Simulation summary

When a surface Cu atom (bonded to 9 Cu, and to 2 C of the adsorbate; level with the adsorbate-free surface's top heavy atom) beside intact adsorbed hexafluorobutadiene on bare Cu(111) (coverage 1.14 per nm²) is calculated with PBEsol ΔSCF on r2SCAN+rVV10 geometries (remark: its lab check passed, but had no case like this), the EB(Cu 2p3/2) (EF = 0, calibrated to one experimental line) is 932.70 eV and the Cu 2p3/2 binding energy shift relative to the substrate peak is -0.12 eV.